At the r2SCAN level, an O atom (bonded to 1 In, 1 Ga and 2 Zn; 3.48 Å from the defect) at interstitial H (charge -1; as a hydroxyl; nearest metals Zn at 2.3 Å, Zn at 2.5 Å, In at 2.6 Å, In at 2.6 Å and Ga at 3.0 Å) in amorphous phase of InGaZnO$_{4}$ (3 K/ps quench) (remark: such values missed their lab check; a learned potential made the glass; it may ionize in a larger cell; metals trap two of the electrons, and in HSE06 such forms are almost never as stable as charge +1) shows an oxygen-17 quadrupolar coupling C_Q of -4.19 MHz and a η$_{Q}$ of 0.36.

At the rev-vdW-DF2 level, the band of the O-Si stretch of SiH3 bonded to O (mixed with the Si-O stretch of O bonded to Hf and Si; symmetric Hf-O stretch of O bonded to Hf and Si; one mode per cell) at the reacting site after the step Hf-O-H* + SiH3(NiPr2) → Hf-O-SiH3* + HNiPr2 (earlier: HfCl4 binds at O-H and loses Cl as HCl, then H2O replaces the grafted group's Cl with OH, releasing HCl (three times)) on low-cristobalite SiO$_{2}$(101) (single-silanol coverage: 4.9 nm⁻²) (supercell cross-section 1.6 nm²) (remark: such values missed their lab check in r2SCAN+rVV10; the product may have lower forms) shows a harmonic frequency ω of 1039 cm⁻¹.